gaseous MoCl2(CO)⁻, quartet, anion of: carbonyldichloromolybdenum
functional: ωB97X-D3(BJ)
molybdenum–chlorine distance (centre to ligand): 2.378 Å
internuclear separation R(Mo–C): 1.903 Å
C-Mo-Cl bond angle: 110 deg
angle between two Mo–Cl bonds: 140 deg

the gas-phase ligand exchange MoO2Br2 + AlCl3 → MoO2BrCl + AlBrCl2
functional: ωB97X-D3(BJ)
Mo–Cl internuclear separation for the new bond in the first-listed product: 2.24 Å
Mayer bond order of the new Mo-Cl bond in the first product: 1.00
charge on Mo in the first product from Hirshfeld population analysis: 0.86 e
Al-Br distance (new bond, second product): 2.22 Å
Mayer bond index for the Al-Br bond formed in the second product: 1.27
Hirshfeld charge of the aluminum atom in the second product: 0.51 e

gaseous MoCl(NH2)⁺, quartet, cation of: amidochloromolybdenum
functional: ωB97X-D3(BJ)
internuclear separation R(Mo–Cl): 2.189 Å
internuclear separation R(Mo–N): 1.850 Å
Cl-Mo-N bond angle: 119 deg

the product complex of the gas-phase reaction MoOCl4 + Si(OCH3)(OSiH3)3 → MoO(OSi(OSiH3)3)Cl3 + CH3Cl, singlet; second reactant: a molecular model of a methoxy group; surface modeled: silica
functional: ωB97X-D3(BJ)
Mo-Cl internuclear distance for the bond broken in going from reactants to products: 2.98 Å
bond order (Mayer) of the Mo–Cl bond broken on going from reactants to products: 0.29
C-O internuclear distance for the bond broken in going from reactants to products: 3.26 Å
bond order (Mayer) of the C–O bond broken on going from reactants to products: 0.00
Mo-O internuclear distance for the bond formed in going from reactants to products: 1.83 Å
Mayer bond order (MBO) of the Mo–O bond created during the reaction: 0.97

transition state of the gas-phase ligand metathesis of MoCl4 with SiH2Cl2 yielding MoHCl3 and SiHCl3, reaction path with spin multiplicity 3
functional: ωB97X-V
Mo-Cl distance (breaking bond): 2.51 Å
Mayer bond order for the Mo-Cl bond being cleaved: 0.56
Si-H distance (breaking bond): 1.59 Å
Mayer bond order for the Si-H bond being cleaved: 0.57
forming Mo–H bond length: 1.87 Å
forming-bond Mo-H Mayer BO: 0.35

transition-state structure for vapor-phase formation of MoOCl3F and SiCl(OSiH3)3 from MoOCl4 and SiF(OSiH3)3, singlet path; second reactant: a molecular model of a fluoride; surface modeled: silica
functional: ωB97X-D3(BJ)
Mo-Cl distance (breaking bond): 2.56 Å
Mayer bond order for the Mo-Cl bond being cleaved: 0.58
Si-F distance (breaking bond): 2.01 Å
Mayer bond order for the Si-F bond being cleaved: 0.40
forming Mo–F bond length: 2.08 Å
forming-bond Mo-F Mayer BO: 0.38